First-principles data

## AuCu4In (F-43m), Ge substituting for In, 1 in 4
PET-OMAD-S (machine-learned potential) results
substitutional energy: 0.56 eV

## ruthenium aluminum boride Ru3Al2B2 (#65), (100) facet, 7.6 Å film
vdW-DF3-opt2 results
remark: doubtful: it includes the strain energy of another functional's geometry
surface energy γ: 2.93 J m-2

## intermetallic RuNiCuAl2 (#107), (100) facet, 4.4 Å film
r2SCAN results
workfunction: 4.09 eV

## intermetallic TaPd2 (#71), (100) facet, 7.1 Å film
mBEEF results
workfunction: 4.44 eV

## Ca2Cu3Zn (Fmmm), neutral Zn-on-Cu antisite (site 1 of 2), 36-atom cell, from the pure elements
BEEF-vdW results
remark: doubtful: it includes the strain energy of another functional's geometry
defect formation enthalpy ΔHf: -0.12 eV

## intermetallic Ti2Co2Pd (#127)
HSE12s results
calculated E_gap: 0.00 eV

## intermetallic CoPtNi3 (#107), (110) facet, 7.3 Å film
r2SCAN results
DOS near EF (about ±0.2 eV): 1.081 states/eV per atom
spin polarisation in the vicinity of the Fermi level: -66.73 %
maximum atom-resolved spin moment: 2.087 μ_B

## BaSrIr2Rh4In8 (#10)
PET-OMat-S (machine-learned potential) results
GH: 33.61 GPa
E_VRH: 86.39 GPa
maximum zone-centre phonon frequency ω_max of the modelled cell: 190.1 cm⁻¹
excess enthalpy over a mechanical mixture of R-3m BaIrRh2In4 and R-3m SrIrRh2In4: 1.228 meV atom⁻¹
Poisson's ratio from the Hill-averaged bulk and shear moduli: 0.285
longitudinal wave speed cL in a polycrystal: 3.542 km s⁻¹

## MgSnAt4 (C2/m), sheet, 1 layer
r²SCAN+rVV10 results
calculated E_gap: 2.03 eV

## mercury zinc telluride Hg3Zn2Te5 (#5), (100) facet, 15.0 Å film
optB88-vdW results
calculated E_gap: 0.79 eV

## Ca3STe2 (P63/mmc), (10-10) surface, 7.3 Å film
optPBE-vdW results
remark: doubtful: the cells may differ in a second way, such as a distortion that only some of them made, so their differences needn't come from the stated change
E_vac − E_CBM: 3.61 eV

## BeCd4Te5 (Cm), Se substituting for Te (next to 1 Be), 1 in 15
PBEsol results
calculated widest DOS gap near the Fermi level EF: 0.871 eV
calculated HOMO-LUMO gap: 0.871 eV

## calcium indium lead bromide CaIn2PbBr6 (#146)
mBEEF results
cell volume per atom: 38.2 Å³/atom

## HfZrSSe3 (#8), sheet, 1 layer
HISS results
ionisation energy: 6.65 eV

## hafnium copper silver germanide Hf4Cu3AgGe8 (#121)
r2SCAN results
DOS near EF (about ±0.4 eV): 0.349 states/eV per atom
excess enthalpy over a mechanical mixture of P4/nmm HfCuGe2 and P4/nmm HfAgGe2: 16.95 meV atom⁻¹

## intermetallic V3Ru5 (#55), (100) facet, 7.8 Å film
MACE-MPA-0 (machine-learned potential) results
surface energy γ: 2.81 J m-2

## In6GaBi (P4/mmm), Sn substituting for In (next to 4 Ga and 8 In), 1 in 24
vdW-DF3-opt1 results
DOS near EF (about ±0.4 eV): 0.461 states/eV per atom

## indium gallium phosphide In3GaP4 (#160), Sb-on-P substitution (site 4 of 8), 1 in 24
PET-OMat-S (machine-learned potential) results
substitutional energy: 0.74 eV

## scandium zirconium nitride Sc2Zr3N4 (#164), (10-10) facet, 5.6 Å film
HISS results
calculated E_gap: 0.00 eV

## WMoS2Te2 (#6), sheet, 3 layers
r²SCAN+rVV10 results
cleavage energy Ecl: 0.24 J m-2

## Cs4IrSO3 (#8)
SevenNet-0 (machine-learned potential) results
cell volume per atom: 30.0 Å³/atom

## La2RhGe (Amm2), neutral B interstitial, 24-atom cell
r2SCAN results
DOS near EF (about ±0.4 eV): 0.674 states/eV per atom

## rhombohedral BiFeO3, Hf-on-Fe substitution, 1 in 6
BEEF-vdW results
remark: doubtful: it includes the strain energy of another functional's geometry
substitutional energy: -5.73 eV

## Ga4NP3 (#156), (11-20) facet, 3.7 Å film
PBEsol results
ionisation energy: 5.78 eV

## intermetallic NbRh8 (#139), (001) facet, 7.6 Å film
HSE12s results
workfunction: 4.88 eV

## A15 Cr3Ir, Cd-on-Ir substitution, 1 in 8
PBEsol results
substitutional energy: 2.57 eV

## SrWO4 (C2/c), Au substituting for W, 1 in 4
r2SCAN results
⟨d⟩ from the doped site to its 4 NNs: 1.897 angstrom
atomic volume change ΔΩ/Ω0: 1.159 %

## intermetallic NbW4Mo (#156), neutral Mo vacancy defect, 36-atom cell
HSE06 results
DOS near EF (about ±0.4 eV): 0.400 states/eV per atom

## antiperovskite Sr3SnO (#221)
MACE-MPA-0 (machine-learned potential) results
bulk modulus: 46 GPa

## V4N2PAs (P-6m2), (11-20) surface, 6.0 Å film
HSEsol results
DOS near EF (about ±0.2 eV): 0.416 states/eV per atom

## cubic Rb2TiF6, S-on-F substitution, 1 in 24
mBEEF results
remark: doubtful: the result may have an error that comes from the set-up or the analysis
maximum atom-resolved spin moment: 0.561 μ_B

## intermetallic Ta4PtNi, (101) film, about 8 Å thick, with Pd for the outermost Ni
r2SCAN results
DOS near EF (about ±0.2 eV): 0.907 states/eV per atom